Simulation summary

* Ge(100)-(2×1) + 1 H per dimer atom + 18.8 O/nm², cell area 1.28 nm²: r2SCAN+rVV10 (remark: a rebuilt layer, which a real surface needn't reach; from a provisional projection) mean ICOHP for O-Ge pairs where the added O binds to 2 Ge -7.79 eV, mean ICOBI per O–Ge bond, added O with 2 Ge neighbours 0.78